We ran DFT-r2SCAN on an interstitial hydrogen atom in Ga5Ti2Ge [P-4m2, no. 115] and found that its single-atom hydrogen binding energy in the host is -0.88 eV, its volume occupied by a single inserted H atom is 3.8 Å³ and its change in total cell magnetisation on addition of one hydrogen atom is 0.00 μ_B.

When an interstitial hydrogen atom in SnIn4Pt3 [R-3m, no. 166] is calculated with r2SCAN+rVV10 (remark: in a cell of 24 atoms), the single-atom hydrogen binding energy in the host is -0.59 eV and the volume occupied by a single inserted H atom is 4.9 Å³.

We ran DFT-r2SCAN on an interstitial hydrogen atom in ordered Ta0.8Nb0.2C [I4/m, no. 87] and found that its single-atom hydrogen binding energy in the host is -2.00 eV, its volume occupied by a single inserted H atom is 3.5 Å³ and its change in total cell magnetisation on addition of one hydrogen atom is 0.00 μ_B.

We ran DFT-r2SCAN on interstitial H in W2Ru5GeB2 [P4/mbm] and found that its single-atom hydrogen binding energy in the host is -0.63 eV, its volume occupied by a single inserted H atom is 2.8 Å³ and its change in total cell magnetisation on addition of one hydrogen atom is 0.00 μ_B.